Formula & System & Method & Remark & Result \\
\hline
amorphous indium-gallium oxide (3:1 In:Ga) & O vacancy (charge +1; the missing O was bonded to 1 In and 2 Ga; nearest metals Ga at 1.7 Å, In at 2.1 Å, Ga at 2.4 Å, Ga at 2.7 Å and Ga at 3.5 Å) & r2SCAN meta-GGA & not checked against measurements; a learned potential made the glass; this form is never the stable one in HSE06 & rms width of the whole ESR spectrum from In, Ga and H hyperfine coupling 134.7 mT; standard deviation of the full EPR spectrum due to In, Ga and H hyperfine splittings excluding the largest-contributing nucleus 51.0 mT; spin participation number divided by the number of atoms in the cell (N ≈ 180) 0.046 \\
OH-terminated α-cristobalite SiO$_{2}$(101), 4.9 single SiOH/nm² & reaction O-H* + W(NtBu)2(NMe2)2 → O-W(NtBu)2(NMe2)* + HNMe2 (first ligand exchange), 1.63 nm² cell & ωB97M-V//r2SCAN+rVV10 & not checked against measurements & precursor-state adsorption energy before reaction (negative = bound) -1.17 eV; E$_{rxn}$ (separated products vs. separated reactants) -1.15 eV; E(separated products, best site found) − E(separated reactants) -1.35 eV; reaction energy to the adsorbed product state, referenced to the separated reactants, before desorption -1.80 eV; E$_{des}$ of the gaseous product 0.66 eV \\
freestanding (001)-oriented nonpolar Pbcn ZrO$_{2}$ thin film with a thickness of 6 cation layers & indexed on a 5.0 × 5.6 × 5.2 Å cell, bare & PBEsol on r2SCAN+rVV10 geometries & not checked against measurements & E(parent bulk) − E(monoclinic P21/c bulk) 159.5 meV per cation \\
amorphous-phase InGaZnO$_{4}$ & In atom (with a share of the trapped electrons; neighbours O at 2.18, 2.19, 2.22, 2.25 and 2.48 Å; nearest metal In at 2.94 Å; 2.75 Å from the defect) at interstitial H (charge -1; as a hydroxyl; nearest metals Zn at 2.3 Å, Ga at 2.4 Å, Zn at 2.6 Å, Ga at 2.7 Å and Zn at 2.7 Å) & r2SCAN meta-GGA & such values missed their lab check, which had only other elements; a learned potential made the glass; the structure isn't a minimum in HSE06; it may ionize in a larger cell; metals trap two of the electrons, and in HSE06 such forms are almost never as stable as charge +1; includes a lasting rearrangement of the glass & ¹¹⁵In C_Q 169 MHz; quadrupole asymmetry parameter η 0.53 \\